Task: estimate the PBEsol result for HfGeSi2O8 (P2221).
Answer: ΔE$_{f}$ -2.63 eV atom⁻¹